Calculations on a Zn atom (bonded to 4 O; to 5 O without the defect; 3.28 Å from the defect) at interstitial H (charge -1; as a hydroxyl; nearest metals Zn at 2.4 Å, Zn at 2.7 Å, Zn at 2.7 Å, In at 2.8 Å and In at 2.9 Å) in amorphous InZnO_x (In/Zn = 1/3) with DFT-r2SCAN (remark: not checked against measurements; a learned potential made the glass; it may ionize in a larger cell; metals trap two of the electrons, and in HSE06 such forms are almost never as stable as charge +1; includes a lasting rearrangement of the glass; without the cell's charged background, about 0.2 eV higher per unit of positive charge; with the core hole its sign may differ) yield a Zn 1s BE shift (initial state only) vs. mean Zn BE of the defect-free film of 0.35 eV and an initial-state contribution to the Zn 1s binding energy shift, referenced to the same atom with no defect present of 0.17 eV.
Calculations on a Zn atom (neighbours O at 1.97, 2.03, 2.04, 2.12 and 2.48 Å; nearest metal Ga at 2.87 Å) in amorphous Ga-Zn oxide (Ga:Zn = 1:1) (defect-free, quenched sample 7) with DFT-r2SCAN (remark: not checked against measurements; a learned potential made the glass) yield a Zn 1s BE shift (initial state only) vs. mean Zn BE of the defect-free film of 0.24 eV.